Simulation summary

formula & symmetry & functional & result \\
\hline
CuNi$_{2}$Si & Fm$\bar{3}$m, no. 225 & r²SCAN & nearest neighbours (Ni–Cu) 2.41 Å; nearest neighbours (Ni–Si) 2.41 Å \\
PbHgNpBr6 & P-31c & r2SCAN+rVV10 & nearest neighbours (Np–Br) 2.78 Å; nearest neighbours (Pb–Br) 3.02 Å; nearest neighbours (Hg–Br) 3.40 Å \\
PuS2O9 & P-1 & r²SCAN & nearest neighbours (S–O) 1.42 Å; nearest neighbours (Pu–O) 1.72 Å \\
ZrTaFe & Amm2 & r²SCAN & nearest neighbours (Fe–Fe) 2.50 Å; nearest neighbours (Ta–Fe) 2.57 Å; nearest neighbours (Zr–Fe) 2.99 Å; nearest neighbours (Zr–Ta) 3.00 Å \\